Relaxed structures from a DFT study of N substituting for O at the (011) twin boundary in monoclinic HfO2

They can include metastable forms and reference structures, such as a clean host or a free molecule. Learned potentials proposed many of the starting structures, and made any amorphous part.

A periodic cell (108 Hf, 1 N and 215 O atoms, charge -1), relaxed in r2SCAN:
324
Lattice="9.3556 -7.3571 0 5.9847 7.3571 0 -0.0218 0.1695 32.8333" pbc="T T T"
O 9.606 -6.715 0.258
O 5.364 0.642 0.257
O 10.478 0.642 0.258
O 5.91 -1.939 1.143
O 11.024 -1.939 1.143
O 6.781 5.418 1.143
Hf 8.978 -4.985 1.506
O 8.288 -2.877 1.484
O 2.991 0.965 1.46
O 8.105 0.965 1.46
O 13.218 0.965 1.46
Hf 4.735 2.372 1.506
Hf 9.849 2.372 1.506
O 4.046 4.48 1.484
O 9.159 4.48 1.484
Hf 4.287 -0.85 1.689
Hf 9.4 -0.85 1.689
Hf 14.514 -0.85 1.689
O 10.71 -4.406 2.346
O 6.468 2.951 2.346
O 11.581 2.951 2.346
O 9.515 -6.714 2.722
O 5.273 0.643 2.722
O 10.386 0.643 2.722
Hf 6.743 -2.768 2.999
Hf 11.856 -2.768 3
Hf 7.614 4.589 2.999
O 2.668 -0.843 3.233
O 7.782 -0.843 3.233
O 12.895 -0.843 3.233
O 7.879 -4.629 3.397
Hf 2.026 1.19 3.387
Hf 7.139 1.19 3.388
Hf 12.253 1.19 3.387
O 3.637 2.729 3.397
O 8.75 2.729 3.397
O 4.967 -1.883 3.502
O 10.08 -1.883 3.503
O 5.838 5.474 3.502
O 10.308 -5.404 4.946
O 6.065 1.952 4.946
O 11.18 1.952 4.946
O 7.378 -2.712 5.024
O 12.491 -2.712 5.025
O 8.249 4.645 5.024
Hf 3.865 -1.217 5.098
Hf 8.979 -1.217 5.098
Hf 14.092 -1.217 5.098
O 3.199 0.819 5.184
O 8.312 0.82 5.184
O 13.426 0.819 5.184
Hf 8.52 -4.578 5.458
Hf 4.277 2.78 5.459
Hf 9.391 2.779 5.458
O 5.607 -0.627 6
O 10.72 -0.627 6.001
O 6.479 6.73 6
O 4.551 -2.984 6.065
O 9.664 -2.984 6.066
O 5.422 4.373 6.065
Hf 1.631 0.945 6.701
Hf 6.744 0.945 6.702
Hf 11.858 0.945 6.701
O 6.953 -4.472 6.945
O 2.71 2.885 6.946
O 7.824 2.885 6.945
Hf 6.317 -2.427 6.968
Hf 11.429 -2.427 6.969
Hf 7.188 4.93 6.968
O 2.77 -0.945 7.067
O 7.884 -0.945 7.067
O 12.997 -0.946 7.068
O 9.225 -5.526 7.253
O 4.981 1.831 7.254
O 10.096 1.832 7.253
O 5.178 -1.785 8.533
O 10.291 -1.787 8.535
O 6.049 5.571 8.532
O 2.278 0.983 8.718
O 7.392 0.983 8.717
O 12.506 0.985 8.717
Hf 8.088 -4.886 8.84
O 7.448 -2.841 8.844
O 12.56 -2.843 8.846
Hf 3.843 2.47 8.843
Hf 8.957 2.47 8.84
O 8.319 4.515 8.844
Hf 3.417 -0.9 9.101
Hf 8.531 -0.9 9.103
Hf 13.644 -0.9 9.102
O 9.855 -4.33 9.724
O 5.611 3.025 9.724
O 10.725 3.027 9.723
O 8.797 -6.686 9.788
O 4.554 0.67 9.789
O 9.669 0.671 9.786
Hf 5.886 -2.734 10.346
Hf 6.754 4.621 10.346
Hf 10.999 -2.735 10.351
O 1.848 -0.777 10.606
O 6.961 -0.775 10.608
O 12.075 -0.775 10.606
Hf 1.182 1.261 10.714
Hf 6.293 1.261 10.714
Hf 11.409 1.262 10.71
O 7.026 -4.603 10.761
O 4.095 -1.908 10.838
O 9.206 -1.908 10.841
O 2.782 2.749 10.768
O 7.896 2.747 10.761
O 4.963 5.447 10.837
O 9.434 -5.424 12.285
O 5.191 1.928 12.287
O 10.302 1.929 12.284
O 6.522 -2.69 12.391
O 11.638 -2.685 12.393
Hf 3.022 -1.15 12.414
Hf 8.132 -1.144 12.419
Hf 13.251 -1.14 12.417
O 7.394 4.661 12.385
O 2.374 0.882 12.562
O 7.488 0.888 12.563
O 12.604 0.893 12.55
Hf 7.662 -4.54 12.804
Hf 3.418 2.813 12.821
Hf 8.527 2.815 12.804
O 5.768 6.758 13.047
O 4.889 -0.602 13.067
O 10.002 -0.595 13.056
O 8.81 -2.906 13.435
O 9.685 4.446 13.431
O 4.566 4.454 13.438
Hf 0.763 0.887 14.115
Hf 5.859 0.896 14.124
Hf 10.983 0.895 14.111
O 6.111 -4.437 14.31
O 11.217 -4.428 14.313
Hf 5.419 -2.326 14.306
Hf 10.539 -2.317 14.295
O 2.057 -0.949 14.322
O 7.171 -0.93 14.34
O 12.289 -0.902 14.329
O 6.982 2.929 14.316
Hf 6.287 5.034 14.305
O 8.487 -5.375 14.647
O 4.237 1.972 14.641
O 9.361 1.995 14.646
O 4.797 -0.598 15.529
O 9.904 -0.566 15.514
O 5.668 6.764 15.498
Hf 7.358 -4.601 16.092
O 6.571 -2.677 16.102
O 11.693 -2.634 16.064
O 1.922 0.932 16.118
Hf 3.09 2.777 16.122
Hf 8.23 2.766 16.091
O 7.444 4.694 16.109
Hf 2.917 -1.025 16.162
Hf 8.051 -1.033 16.171
Hf 13.159 -1.024 16.18
O 7.033 0.968 16.18
O 12.13 0.97 16.189
O 3.958 -2.898 16.294
O 9.073 -2.887 16.281
O 4.833 4.473 16.297
O 4.317 1.964 17.533
O 8.485 -5.409 17.571
O 9.377 1.963 17.562
Hf 10.468 -2.585 17.83
Hf 5.33 -2.53 17.836
Hf 6.197 4.851 17.841
O 1.746 -0.98 17.929
O 6.859 -1.019 17.924
O 11.96 -1.027 17.926
O 6.101 -4.493 17.98
N 11.235 -4.511 17.955
O 6.988 2.868 17.979
Hf 5.896 0.89 18.082
Hf 10.988 0.867 18.081
Hf 0.847 0.989 18.068
O 14.546 -0.717 18.227
O 4.362 -0.701 18.274
O 9.467 -0.688 18.276
O 8.855 -3.078 19.065
O 4.65 4.276 19.087
O 9.741 4.28 19.067
Hf 7.654 -4.655 19.423
Hf 3.393 2.72 19.402
Hf 8.525 2.714 19.426
O 7.431 0.819 19.645
O 12.516 0.813 19.64
Hf 2.925 -1.229 19.737
Hf 8.051 -1.237 19.728
Hf 13.166 -1.235 19.725
O 2.32 0.805 19.688
O 6.478 -2.677 19.852
O 11.614 -2.654 19.876
O 5.044 1.51 19.937
O 10.151 1.541 19.946
O 7.359 4.687 19.85
O 9.27 -5.837 19.955
O 4.222 -1.579 21.273
O 9.339 -1.577 21.273
O 5.101 5.792 21.274
O 6.98 -4.648 21.448
O 7.85 2.716 21.446
Hf 1.168 1.258 21.524
Hf 6.274 1.256 21.512
Hf 11.394 1.255 21.523
O 2.729 2.72 21.455
O 6.952 -0.758 21.641
O 1.834 -0.766 21.656
O 12.07 -0.749 21.655
Hf 5.842 -2.714 21.846
Hf 6.711 4.645 21.848
Hf 10.962 -2.713 21.851
O 5.468 3.091 22.247
O 9.708 -4.262 22.253
O 10.584 3.093 22.255
O 8.888 -6.637 22.674
O 4.641 0.717 22.659
O 9.754 0.719 22.658
Hf 3.409 -0.827 23.09
Hf 8.522 -0.826 23.086
Hf 13.638 -0.822 23.09
O 7.411 -2.786 23.317
O 12.528 -2.785 23.324
O 8.282 4.567 23.321
Hf 8.083 -4.812 23.392
Hf 3.837 2.544 23.385
Hf 8.951 2.543 23.39
O 2.28 1.084 23.516
O 7.393 1.085 23.514
O 12.505 1.091 23.517
O 5.044 -1.934 23.681
O 10.157 -1.931 23.685
O 5.913 5.417 23.683
O 9.329 -5.201 24.958
O 5.084 2.153 24.954
O 10.197 2.152 24.956
O 2.742 -0.869 25.126
O 7.856 -0.868 25.125
O 12.97 -0.865 25.128
Hf 6.294 -2.323 25.222
Hf 11.408 -2.322 25.223
Hf 7.165 5.032 25.222
O 6.96 -4.348 25.323
O 2.716 3.007 25.321
O 7.83 3.006 25.322
Hf 1.611 1.05 25.53
Hf 6.724 1.049 25.528
Hf 11.839 1.05 25.531
O 5.494 -0.499 25.974
O 10.608 -0.497 25.977
O 6.365 6.859 25.973
O 4.664 -2.873 26.378
O 9.779 -2.872 26.381
O 5.536 4.485 26.38
Hf 8.536 -4.419 26.772
Hf 4.293 2.936 26.769
Hf 9.406 2.936 26.771
O 3.177 0.977 26.994
O 8.29 0.977 26.995
O 13.404 0.979 26.996
Hf 3.854 -1.039 27.092
Hf 8.967 -1.038 27.092
Hf 14.081 -1.038 27.092
O 7.396 -2.494 27.189
O 12.51 -2.494 27.188
O 8.267 4.862 27.189
O 10.147 -5.563 27.364
O 5.905 1.795 27.363
O 11.019 1.796 27.364
O 5.091 -1.326 28.687
O 10.204 -1.325 28.688
O 5.963 6.032 28.688
O 7.893 -4.461 28.784
O 3.65 2.896 28.782
O 8.764 2.895 28.783
Hf 2.094 1.453 28.881
Hf 7.207 1.453 28.881
Hf 12.321 1.454 28.881
O 2.719 -0.599 28.992
O 7.833 -0.599 28.992
O 12.946 -0.599 28.992
Hf 6.723 -2.492 29.195
Hf 11.836 -2.492 29.194
Hf 7.594 4.865 29.195
O 5.507 -4.059 29.557
O 10.62 -4.059 29.557
O 6.377 3.298 29.556
O 0.646 0.914 30.335
O 5.758 0.914 30.333
O 10.872 0.914 30.334
Hf 4.246 -0.669 30.546
Hf 9.36 -0.668 30.547
Hf 14.473 -0.669 30.546
O 8.27 -2.647 30.653
O 3.267 1.232 30.707
O 8.38 1.232 30.707
O 13.494 1.232 30.708
O 4.028 4.709 30.652
O 9.141 4.709 30.652
Hf 9.047 -4.614 30.785
Hf 4.804 2.743 30.784
Hf 9.918 2.743 30.784
O 5.875 -1.736 31.067
O 10.989 -1.736 31.067
O 6.747 5.621 31.067
O 10.44 -4.244 32.309
O 6.198 3.113 32.308
O 11.311 3.113 32.309
O 3.112 -0.754 32.444
O 8.225 -0.753 32.444
O 13.339 -0.754 32.444
O 7.821 -4.47 32.533
Hf 7.016 -2.55 32.54
Hf 12.129 -2.55 32.54
Hf 2.103 1.248 32.469
Hf 7.217 1.248 32.47
Hf 12.33 1.247 32.469
O 3.579 2.887 32.533
O 8.693 2.887 32.534
Hf 7.887 4.807 32.539

A periodic cell (108 Hf and 216 O atoms), relaxed in r2SCAN:
324
Lattice="9.3556 -7.3571 0 5.9847 7.3571 0 -0.0218 0.1695 32.8333" pbc="T T T"
O 9.609 -6.715 0.255
O 5.367 0.642 0.255
O 10.481 0.642 0.255
O 5.913 -1.939 1.142
O 11.026 -1.939 1.142
O 6.784 5.418 1.142
Hf 8.981 -4.985 1.504
O 8.291 -2.876 1.483
O 2.995 0.965 1.459
O 8.108 0.965 1.459
O 13.222 0.965 1.459
Hf 4.739 2.372 1.504
Hf 9.852 2.372 1.504
O 4.048 4.481 1.483
O 9.162 4.481 1.483
Hf 4.29 -0.85 1.686
Hf 9.403 -0.85 1.686
Hf 14.517 -0.85 1.686
O 10.713 -4.406 2.345
O 6.471 2.951 2.345
O 11.584 2.951 2.345
O 9.517 -6.713 2.721
O 5.275 0.644 2.721
O 10.389 0.644 2.721
Hf 6.745 -2.768 2.996
Hf 11.859 -2.768 2.996
Hf 7.617 4.59 2.996
O 2.671 -0.842 3.232
O 7.784 -0.842 3.232
O 12.898 -0.842 3.232
O 7.882 -4.626 3.397
Hf 2.028 1.191 3.384
Hf 7.142 1.19 3.384
Hf 12.255 1.19 3.384
O 3.639 2.731 3.397
O 8.753 2.731 3.397
O 4.969 -1.883 3.502
O 10.083 -1.883 3.502
O 5.841 5.474 3.502
O 10.31 -5.404 4.946
O 6.068 1.953 4.947
O 11.181 1.953 4.947
O 7.379 -2.709 5.026
O 12.492 -2.709 5.026
O 8.25 4.648 5.026
Hf 3.867 -1.216 5.092
Hf 8.981 -1.216 5.092
Hf 14.094 -1.216 5.092
O 3.201 0.821 5.183
O 8.314 0.821 5.183
O 13.428 0.821 5.183
Hf 8.52 -4.577 5.453
Hf 4.278 2.78 5.453
Hf 9.392 2.78 5.453
O 5.608 -0.626 6.001
O 10.722 -0.626 6.001
O 6.479 6.731 6.001
O 4.551 -2.982 6.066
O 9.665 -2.982 6.066
O 5.422 4.375 6.066
Hf 1.632 0.946 6.696
Hf 6.745 0.946 6.696
Hf 11.859 0.946 6.696
O 6.955 -4.47 6.946
O 2.712 2.887 6.946
O 7.826 2.887 6.946
Hf 6.318 -2.426 6.96
Hf 11.431 -2.426 6.96
Hf 7.189 4.932 6.96
O 2.771 -0.941 7.07
O 7.884 -0.941 7.07
O 12.998 -0.941 7.07
O 9.226 -5.525 7.255
O 4.984 1.832 7.255
O 10.097 1.832 7.255
O 5.179 -1.785 8.536
O 10.292 -1.785 8.536
O 6.05 5.572 8.536
O 2.278 0.988 8.721
O 7.391 0.988 8.721
O 12.505 0.988 8.721
Hf 8.087 -4.884 8.831
O 7.45 -2.839 8.845
O 12.563 -2.839 8.845
Hf 3.845 2.473 8.831
Hf 8.958 2.473 8.831
O 8.321 4.518 8.845
Hf 3.417 -0.899 9.095
Hf 8.531 -0.899 9.095
Hf 13.644 -0.899 9.095
O 9.853 -4.328 9.724
O 5.611 3.029 9.724
O 10.724 3.029 9.725
O 8.796 -6.684 9.791
O 4.554 0.674 9.791
O 9.667 0.674 9.791
Hf 5.884 -2.733 10.338
Hf 10.997 -2.733 10.338
Hf 6.755 4.624 10.338
O 1.848 -0.773 10.607
O 6.962 -0.773 10.608
O 12.075 -0.773 10.608
Hf 1.182 1.263 10.699
Hf 6.295 1.263 10.699
Hf 11.409 1.263 10.699
O 7.026 -4.6 10.765
O 4.094 -1.907 10.844
O 9.207 -1.907 10.844
O 2.783 2.757 10.765
O 7.897 2.757 10.765
O 4.966 5.45 10.844
O 9.435 -5.426 12.288
O 5.193 1.932 12.289
O 10.307 1.931 12.289
O 6.523 -2.683 12.394
O 11.636 -2.684 12.394
Hf 3.021 -1.142 12.407
Hf 8.134 -1.142 12.407
Hf 13.248 -1.142 12.407
O 7.394 4.674 12.394
O 2.378 0.89 12.559
O 7.491 0.89 12.559
O 12.605 0.89 12.559
Hf 7.659 -4.541 12.795
Hf 3.417 2.815 12.795
Hf 8.531 2.816 12.795
O 4.888 -0.596 13.068
O 10.002 -0.596 13.067
O 5.76 6.762 13.067
O 8.805 -2.903 13.447
O 4.562 4.455 13.447
O 9.676 4.455 13.447
Hf 0.759 0.898 14.104
Hf 5.872 0.897 14.105
Hf 10.985 0.897 14.104
O 6.114 -4.433 14.308
O 11.227 -4.433 14.308
Hf 5.424 -2.325 14.286
Hf 10.538 -2.325 14.285
O 2.054 -0.917 14.331
O 7.168 -0.918 14.332
O 12.281 -0.917 14.331
O 6.985 2.924 14.308
Hf 6.295 5.032 14.285
O 8.491 -5.37 14.649
O 4.249 1.987 14.649
O 9.362 1.987 14.649
O 4.794 -0.595 15.533
O 9.908 -0.595 15.532
O 5.665 6.761 15.532
Hf 7.363 -4.589 16.086
O 6.557 -2.67 16.092
O 11.67 -2.67 16.091
Hf 3.123 2.769 16.086
Hf 8.235 2.769 16.086
O 7.427 4.687 16.091
Hf 2.92 -1.029 16.155
Hf 8.034 -1.03 16.155
Hf 13.147 -1.03 16.155
O 1.91 0.971 16.183
O 7.024 0.971 16.183
O 12.137 0.971 16.183
O 3.937 -2.896 16.319
O 9.05 -2.895 16.32
O 4.807 4.461 16.32
O 8.503 -5.402 17.562
O 4.262 1.955 17.561
O 9.375 1.955 17.561
Hf 5.331 -2.525 17.839
Hf 10.445 -2.526 17.839
Hf 6.203 4.832 17.839
O 1.756 -1.016 17.919
O 6.87 -1.016 17.919
O 11.983 -1.016 17.919
O 6.11 -4.491 17.975
O 11.223 -4.491 17.975
O 6.981 2.867 17.974
Hf 0.778 0.887 18.077
Hf 5.892 0.887 18.078
Hf 11.005 0.887 18.078
O 4.379 -0.696 18.293
O 9.492 -0.696 18.292
O 14.606 -0.696 18.292
O 8.874 -3.079 19.073
O 4.633 4.278 19.074
O 9.746 4.278 19.073
Hf 7.657 -4.647 19.428
Hf 3.415 2.711 19.429
Hf 8.528 2.711 19.428
O 2.304 0.817 19.636
O 7.417 0.817 19.636
O 12.53 0.817 19.636
Hf 2.931 -1.235 19.741
Hf 8.044 -1.235 19.741
Hf 13.158 -1.235 19.741
O 6.488 -2.678 19.846
O 11.601 -2.678 19.846
O 7.359 4.679 19.846
O 9.287 -5.814 19.941
O 5.045 1.544 19.941
O 10.158 1.543 19.941
O 4.23 -1.576 21.267
O 9.344 -1.576 21.267
O 5.102 5.781 21.267
O 6.984 -4.645 21.442
O 2.742 2.712 21.442
O 7.855 2.712 21.442
Hf 1.169 1.257 21.529
Hf 6.283 1.257 21.529
Hf 11.396 1.257 21.529
O 1.846 -0.758 21.634
O 6.959 -0.758 21.634
O 12.073 -0.758 21.634
Hf 5.844 -2.717 21.852
Hf 10.958 -2.716 21.852
Hf 6.715 4.641 21.852
O 9.717 -4.266 22.252
O 5.474 3.091 22.252
O 10.588 3.092 22.252
O 8.886 -6.639 22.655
O 4.644 0.718 22.654
O 9.757 0.718 22.654
Hf 3.413 -0.829 23.092
Hf 8.526 -0.829 23.091
Hf 13.64 -0.829 23.091
O 7.418 -2.788 23.311
O 12.531 -2.788 23.311
O 8.289 4.569 23.311
Hf 8.084 -4.815 23.397
Hf 3.842 2.542 23.397
Hf 8.956 2.542 23.397
O 2.281 1.085 23.506
O 7.394 1.085 23.506
O 12.508 1.085 23.506
O 5.051 -1.933 23.674
O 10.164 -1.933 23.674
O 5.922 5.425 23.674
O 9.331 -5.207 24.95
O 5.089 2.15 24.95
O 10.203 2.15 24.95
O 2.746 -0.868 25.119
O 7.859 -0.868 25.118
O 12.973 -0.868 25.119
Hf 6.298 -2.325 25.227
Hf 11.411 -2.325 25.227
Hf 7.169 5.032 25.227
O 6.965 -4.352 25.313
O 2.722 3.005 25.313
O 7.836 3.005 25.313
Hf 1.614 1.046 25.532
Hf 6.727 1.046 25.532
Hf 11.841 1.046 25.532
O 5.497 -0.501 25.971
O 10.61 -0.501 25.97
O 6.368 6.856 25.971
O 4.666 -2.874 26.372
O 9.779 -2.874 26.372
O 5.537 4.483 26.372
Hf 8.538 -4.424 26.773
Hf 4.296 2.934 26.773
Hf 9.41 2.933 26.773
O 3.181 0.975 26.99
O 8.295 0.976 26.99
O 13.408 0.976 26.99
Hf 3.857 -1.04 27.095
Hf 8.971 -1.04 27.095
Hf 14.084 -1.04 27.096
O 7.398 -2.495 27.182
O 12.512 -2.495 27.182
O 8.27 4.862 27.182
O 10.152 -5.563 27.357
O 5.91 1.794 27.357
O 11.024 1.794 27.357
O 5.095 -1.327 28.683
O 10.209 -1.327 28.683
O 5.966 6.03 28.683
O 7.895 -4.462 28.778
O 3.653 2.895 28.778
O 8.766 2.895 28.778
Hf 2.096 1.452 28.883
Hf 7.209 1.452 28.883
Hf 12.323 1.452 28.883
O 2.724 -0.6 28.988
O 7.837 -0.6 28.988
O 12.95 -0.6 28.988
Hf 6.726 -2.494 29.195
Hf 11.839 -2.494 29.195
Hf 7.597 4.863 29.196
O 5.508 -4.061 29.552
O 10.622 -4.061 29.552
O 6.379 3.296 29.551
O 0.646 0.913 30.329
O 5.76 0.913 30.328
O 10.873 0.913 30.329
Hf 4.249 -0.67 30.546
Hf 9.362 -0.67 30.546
Hf 14.476 -0.67 30.547
O 8.273 -2.649 30.649
O 4.031 4.708 30.649
O 9.144 4.708 30.649
O 3.269 1.232 30.705
O 8.383 1.232 30.705
O 13.496 1.232 30.705
Hf 9.05 -4.615 30.785
Hf 4.808 2.742 30.785
Hf 9.922 2.742 30.785
O 5.879 -1.738 31.063
O 10.993 -1.737 31.062
O 6.75 5.62 31.063
O 10.444 -4.245 32.306
O 6.202 3.112 32.306
O 11.316 3.112 32.306
O 3.116 -0.754 32.442
O 8.23 -0.754 32.441
O 13.343 -0.754 32.441
O 7.825 -4.47 32.532
Hf 7.018 -2.551 32.538
Hf 12.132 -2.551 32.538
Hf 2.107 1.247 32.469
Hf 7.221 1.247 32.469
Hf 12.334 1.247 32.469
O 3.583 2.887 32.532
O 8.696 2.887 32.532
Hf 7.89 4.806 32.538
